Simulation summary

PBEsol gives Ir4Ni4Ge3Si5 [Pm] a D_calc of 10.43 g/cm³, a mean nearest-neighbour (NN) spacing of 2.353 angstrom, a unit cell dimension a of 5.954 angstrom, a b-axis length of 3.414 angstrom, a lattice parameter c of 10.67 angstrom and an angle between the a and c axes of the conventional cell of 90.08 deg.

PBE predicts that Hf3 Nb1 O8 [Pmm2, no. 25] has a D_calc of 9.405 g/cm³, a mean nearest-neighbour (NN) spacing of 2.050 angstrom, a unit cell dimension a of 3.586 angstrom, a b-axis length of 7.163 angstrom, a lattice parameter c of 5.199 angstrom and a ⟨dNN⟩ (Nb site, 4-fold coordination) of 2.033 angstrom.

PBE+D3(BJ) predicts that Al1 As2 B7 N6 [Pm, no. 6] has a D_calc of 2.855 g/cm³, a mean nearest-neighbour (NN) spacing of 1.608 angstrom, a unit cell dimension a of 4.310 angstrom, a b-axis length of 2.564 angstrom, a lattice parameter c of 17.78 angstrom and an angle between the a and c axes of the conventional cell of 94.98 deg.

PBEsol predicts that MnFeAuAl [F-43m] has a D_calc of 10.33 g/cm³, a mean nearest-neighbour (NN) spacing of 2.595 angstrom, a unit cell dimension a of 5.993 angstrom and a ⟨dNN⟩ (Au site, 8-fold coordination) of 2.595 angstrom.

Experiment gives FePt (tetraferroplatinum, tetragonal, P4/mmm) a density of 15.16 g/cm³. PBEsol gives FePt [R-3m] a D_calc of 15.44 g/cm³, a mean nearest-neighbour (NN) spacing of 2.659 angstrom, a unit cell dimension a of 2.686 angstrom, a lattice parameter c of 12.96 angstrom and a ⟨dNN⟩ (Fe site, 12-fold coordination) of 2.673 angstrom.

PBE predicts that GaAlAs2 [Cm] has a D_calc of 4.337 g/cm³, a mean nearest-neighbour (NN) spacing of 2.480 angstrom, a unit cell dimension a of 21.01 angstrom, a b-axis length of 4.050 angstrom, a lattice parameter c of 6.658 angstrom and an angle between the a and c axes of the conventional cell of 90.00 deg.

PBEsol predicts that BaPbFeBiO6 [F-43m] has a D_calc of 8.477 g/cm³, a mean nearest-neighbour (NN) spacing of 2.119 angstrom, a unit cell dimension a of 8.206 angstrom and a ⟨dNN⟩ (Pb site, 12-fold coordination) of 2.907 angstrom.

In the lab, TiSe2 (hexagonal, P-3m1) shows a density of 5.26 g/cm³. PBE gives TiSe2 (titanium diselenide) [P4_2/nmc, no. 137] a D_calc of 5.286 g/cm³, a mean nearest-neighbour (NN) spacing of 2.575 angstrom, a unit cell dimension a of 4.466 angstrom, a lattice parameter c of 6.482 angstrom and a ⟨dNN⟩ (Ti site, 4-fold coordination) of 2.575 angstrom.